DFT results

Formula; Space group; System; Theory; Remark; Result
(001)-oriented SrCa(CO₃)₂ surface; Pmc2₁; -; r2SCAN+rVV10; may be polar; surface energy 1.05 J/m²
dinickel boride (Ni₂B); I4/mcm; (111) surface, NM calculation; r2SCAN; -; surface energy 2.59 J/m²
Mo₄Co₂C; Fd3̄m; -; PBEsol; -; energy of formation -0.11 eV per atom
Ba₂MgFe₂B₂P₄O₁₈; P1; -; PBEsol+DMFT at 600 K, paramagnetic; -; "largest instantaneous local moment along one axis by DMFT 3.89 μB; paramagnet's largest lasting local moment along one axis by DMFT 3.87 μB; gap of the paramagnet by DMFT 3.48 eV"
MnFe₃Al₄; P4/mmm; double counting: fixed, kelvin: 600; r2SCAN+DMFT at 600 K with a fixed double counting; -; magnetic ions' share of the states at the poorer edge of the gap by DMFT, taken as 0 if there is no gap or a wide band sets it 0.00 %
(100)-oriented Th₃Sn₂N₂ surface; C2/m; -; r2SCAN+rVV10; -; surface energy 1.35 J/m²
Sr4Ti3O10; I4/mmm; -; r2SCAN+U+rVV10; -; energy of formation -3.45 eV per atom
SrV4O8; P21/c; -; r2SCAN+U; -; volume 11.2 Å³ per atom